When COTe in R3m, #160 is calculated with QSGW, the theoretical VBM–CBM gap is 6.3 eV. When Pd₂AuAgSn₄ in P3̄m1, #164 (uniaxial ε_[0001] = +1.5%, ε⊥ = 0) is calculated with HSE06 hybrid DFT, the theoretical VBM–CBM gap is 0.0 eV.